First-principles data

Within GGA-PBEsol, one adsorbed Sb atom on an Ta(110) substrate (remark: not checked against measurements) is found to have a ΔE_ads from the free atom (negative = exothermic) of -4.890 eV.